Simulation summary

compound  space group  system  method  magnetic-ion PDOS normalized to the total DOS at the poorer DMFT gap edge (0 when the gap is absent or determined by a wide band) [%]
Ba2Mn2O5  Imma  u: 10.0, double counting: following, bands: pbesol, kelvin: 600  PBEsol+DMFT at 600 K with U = 10 eV  0.00
HfW₇  Im3̄m  -  PBEsol+DMFT at 600 K with a fixed double counting  0.00